{"formula": "SnSSe (Se-Sn-S from the bottom) on ZrSe2 bilayer with the top layer displaced halfway from the AbC AcB toward the AbC BaC stacking", "case": "stacking order: bottom → top, anions: uppercase, in-plane lattices: strained to match", "xc": "optB86b-vdW", "remark": "not checked against measurements", "potential step (top vacuum minus bottom vacuum) [mV]": -295.8}
{"formula": "a bilayer of ZrSSe (Se-Zr-S from the bottom) on PtSe2 in AbC AcB stacking", "case": "sites lettered from the bottom, anions in capitals, strained to a common lattice", "xc": "HSE06-D3(BJ) on r2SCAN+rVV10 geometries", "remark": "not checked against measurements", "potential step (top vacuum minus bottom vacuum) [mV]": 169.7}
{"formula": "bilayer of GaSe-type Ga2SSe (Se-Ga-Ga-S from the bottom) on HfS2 midway between AbC AbbA and AbC BccB stacking", "case": "stacking order: bottom → top, anions: uppercase, in-plane lattices: strained to match", "xc": "rev-vdW-DF2", "remark": "not checked against measurements", "potential step (top vacuum minus bottom vacuum) [mV]": -191.0}
{"formula": "an antiparallel bilayer of MgBr2 on HfSe2 in AbC BaC stacking", "case": "sites lettered from the bottom, anions in capitals, strained to a common lattice", "xc": "rev-vdW-DF2", "remark": "not checked against measurements", "potential step (top vacuum minus bottom vacuum) [mV]": 82.3, "rigid-layer shear mode frequency [1/cm]": 11.9, "layer-breathing phonon frequency with the layers treated as rigid [1/cm]": 29.1}
{"formula": "bilayer of GaSe-type Ga2SSe (Se-Ga-Ga-S from the bottom) on SnS2 in AbC AccA stacking", "case": "stacking order: bottom → top, anions: uppercase, in-plane lattices: strained to match", "xc": "HSE06-D3(BJ) on r2SCAN+rVV10 geometries", "remark": "not checked against measurements", "potential step (top vacuum minus bottom vacuum) [mV]": -165.8}
{"formula": "HfSSe (Se-Hf-S from the bottom) on SnS2 bilayer with the top layer displaced halfway from the AbC AcB toward the AbC BaC stacking", "case": "stacking order: bottom → top, anions: uppercase, in-plane lattices: strained to match", "xc": "HSE06-D3(BJ) on r2SCAN+rVV10 geometries", "remark": "not checked against measurements", "potential step (top vacuum minus bottom vacuum) [mV]": 38.7}
{"formula": "pair of In2S3 monolayers isostructural with α-In2Se3 and stacked as AbBcA (lower, fourfold side down) and BaCcB (upper, fourfold side up)", "case": "anion sites in capitals, lowest plane first, at a biaxial strain of +4%", "xc": "HSE06-D3(BJ) on r2SCAN+rVV10 geometries", "remark": "not checked against measurements", "potential step (top vacuum minus bottom vacuum) [mV]": -39.3}
{"formula": "AbC BaC-stacked PtSSe on ZrS2, with PtSSe ordered S-Pt-Se from the bottom", "case": "stacking order: bottom → top, anions: uppercase, in-plane lattices: strained to match", "xc": "optB86b-vdW", "remark": "not checked against measurements", "potential step (top vacuum minus bottom vacuum) [mV]": 531.9, "rigid-layer shear mode frequency [1/cm]": 16.3, "layer-breathing phonon frequency with the layers treated as rigid [1/cm]": 32.5}
{"formula": "a parallel bilayer of H-WTe2 on ZrS2 in AbC AbA stacking", "case": "sites lettered from the bottom, anions in capitals, strained to a common lattice", "xc": "rev-vdW-DF2", "remark": "not checked against measurements; rough, as the gap is nearly or fully closed", "potential step (top vacuum minus bottom vacuum) [mV]": 621.6, "rigid-layer shear mode frequency [1/cm]": 19.5, "layer-breathing phonon frequency with the layers treated as rigid [1/cm]": 33.6}
{"formula": "bilayer of GaSe-type GaInSe2 (Se-In-Ga-Se from the bottom) on SnSe2 in AbC BccB stacking", "case": "stacking order: bottom → top, anions: uppercase, in-plane lattices: strained to match", "xc": "rev-vdW-DF2", "remark": "not checked against measurements", "potential step (top vacuum minus bottom vacuum) [mV]": 303.1, "rigid-layer shear mode frequency [1/cm]": 13.4, "layer-breathing phonon frequency with the layers treated as rigid [1/cm]": 25.8}
{"formula": "bilayer of GaSe-type GaInS2 (S-In-Ga-S from the bottom) on SnSe2 in AbC AbbA stacking", "case": "stacking order: bottom → top, anions: uppercase, in-plane lattices: strained to match", "xc": "rev-vdW-DF2", "remark": "not checked against measurements", "potential step (top vacuum minus bottom vacuum) [mV]": 259.3, "rigid-layer shear mode frequency [1/cm]": 16.0, "layer-breathing phonon frequency with the layers treated as rigid [1/cm]": 27.1}
{"formula": "AbC AcB-stacked SnSSe on PtSe2, with SnSSe ordered S-Sn-Se from the bottom", "case": "stacking order: bottom → top, anions: uppercase, in-plane lattices: strained to match", "xc": "HSE06-D3(BJ) on r2SCAN+rVV10 geometries", "remark": "not checked against measurements", "potential step (top vacuum minus bottom vacuum) [mV]": 430.1}
{"formula": "4L GaSe (AbbA/BccB/CbbC/BccB)", "case": "stacking listed bottom to top, anions in uppercase", "xc": "HSE06-D3(BJ) on r2SCAN+rVV10 geometries", "remark": "not checked against measurements", "potential step (top vacuum minus bottom vacuum) [mV]": -17.0, "out-of-plane dipole moment per unit area P_2D (positive upward) [pC/m]": -0.151}
{"formula": "two-layer stack of MgBr2 atop ZrSe2 in antiparallel AbC CbA order", "case": "stacking order: bottom → top, anions: uppercase, in-plane lattices: strained to match", "xc": "HSE06-D3(BJ) on r2SCAN+rVV10 geometries", "remark": "not checked against measurements", "potential step (top vacuum minus bottom vacuum) [mV]": 80.2}
{"formula": "bilayer of α-In2Se3-type In2Te3 (fourfold side down) in AbBcA BcCaB stacking", "case": "stacking listed bottom to top, anions in uppercase", "xc": "r2SCAN+rVV10", "remark": "not checked against measurements; rough, as the gap is nearly or fully closed; a layer's own planes slip at some shifts, so it may keep its form only by symmetry", "potential step (top vacuum minus bottom vacuum) [mV]": -1864.8, "2D electron density lost by the bottom layer to the top layer [×10¹² cm⁻²]": -3.13}
{"formula": "AbC BaC-stacked SnSSe on HfSe2, with SnSSe ordered S-Sn-Se from the bottom", "case": "stacking order: bottom → top, anions: uppercase, in-plane lattices: strained to match", "xc": "HSE06-D3(BJ) on r2SCAN+rVV10 geometries", "remark": "not checked against measurements", "potential step (top vacuum minus bottom vacuum) [mV]": 234.1}
{"formula": "bilayer of BiTeBr (Te-Bi-Br from the bottom) in AbC CaB stacking", "case": "stacking listed bottom to top, anions in uppercase", "xc": "HSE06-D3(BJ) on r2SCAN+rVV10 geometries", "remark": "not checked against measurements", "potential step (top vacuum minus bottom vacuum) [mV]": -1709.0}